Pb2SnIF5 (Cm) was studied in r²SCAN, where its cell volume per atom equals 20.1 Å3/atom.